Calculated properties

MnP4O11 (P21/c) by r2SCAN+U → average Mn Bader charge 1.69 e, average P Bader charge 3.87 e, average O Bader charge -1.56 e
Ba2MnPt4Sn3 (P-4m2) by r2SCAN meta-GGA → average Ba Bader charge 1.31 e, average Mn Bader charge 0.80 e, average Pt Bader charge -1.24 e, average Sn Bader charge 0.51 e
Ba2Sr(PO4)2 (R-3m) by r2SCAN meta-GGA → average Ba Bader charge 1.64 e, average Sr Bader charge 1.70 e, average P Bader charge 3.85 e, average O Bader charge -1.59 e
SrGa2 (Imma) by r2SCAN meta-GGA → average Sr Bader charge 1.30 e, average Ga Bader charge -0.65 e